Simulation summary

interface of AlGaN (Al content 25%) with InAlN (In content 37.5%), strained to ZnO (0001); HSE06 + SOC (remark: the electron barrier from the first layer into the second missed its lab check); calculated second layer's gap: 2.892 eV
interface of AlGaN (Al content 43.75%) with InAlN (In content 18.75%), strained to GaN (0001); HSE06 + SOC (remark: the electron barrier from the first layer into the second missed its lab check); calculated second layer's gap: 3.908 eV